Computed values

Q: What does HISS give for interstitial H near the interface of SiO2 on Si0.75Ge0.25(110) strained to Si (9.4 Å into the Si0.75Ge0.25 from interface 2, bonded to 1 Ge + 1 Si at charge +1, bonded to 1 Si at charge -1) (remark: one site in one model; a metastable level in HSE06; includes a wider rearrangement of the stack; its depth differs with its charge; the same calculation in HSE06 missed its lab check)?
A: The transition level above valence band of Si0.75Ge0.25 (0/-1) is 0.58 eV.

Q: What does r²SCAN give for the silver-aluminum pair (Ag_Zn–Al_Zn) in wurtzite ZnO [P6_3mc, hexagonal] (charge +1, C1 symmetry, local vibrational mode: the 3rd highest of 8) (remark: its lab check passed, but had no case like this)?
A: The harmonic wavenumber is 679 cm-1.